Simulation summary

Crystal, Case, Theory, Remark, Standard free energy change ΔG° at 25 °C [kJ/mol]
"the aqueous conversion of [B(C4H4O6)(OH)] (trigonal planar, singlet, ligand bound by 2 alcohol O, protonated at carboxyl O ×2) to [B(C4H4O6)(OH)(H2O)] (tetrahedral, singlet, ligand bound by 1 alcohol O and 1 carboxyl O, protonated at alcohol O and carboxyl O)", "balanced by liquid water; ligand, in any protonation state: L-tartrate", PBE0-D3(BJ)/SMD//B3LYP-D4 with no outer waters, not checked against measurements, 6.7